r²SCAN gives the Ru-decorated Σ13(431)/[-111] STGB in bcc-Mo (solute coverage 0.99 atoms/nm²) (remark: this method missed its lab check) a segregation energy at the most favorable segregation site, referenced to the lowest-energy bulk Mo site (negative means segregation is favorable) of -0.90 eV.